First-principles data

* ordered AgGa$_{0.5}$Al$_{0.5}$O$_{2}$ (Pc): hybrid DFT (HSE06) average volume per atom 13 Å³ per atom
* ScTi$_{2}$Rh$_{2}$ (I4/mmm): DFT (r2SCAN) average volume per atom 18 Å³ per atom